DFT results

clean Cu(111) surface, surface Cu atom (bonded to 9 Cu, and to I of the adsorbate; level with the adsorbate-free surface's top heavy atom; one of 2 alike) beside intact adsorbed CH3I, surface concentration Γ = 1.14 nm⁻² by r2SCAN ΔSCF on r2SCAN+rVV10 geometries (remark: its lab check passed, but had no case like this) => Cu 2p3/2 core-level binding energy (CLBE, Fermi-level reference, aligned to one measured peak) 932.69 eV, Cu 2p3/2 binding energy shift relative to the substrate peak -0.11 eV, Cu 2p3/2 CLS in the initial-state approximation, relative to the substrate peak -0.21 eV, final-state (screening) contribution to the Cu 2p3/2 binding energy shift from the substrate line 0.10 eV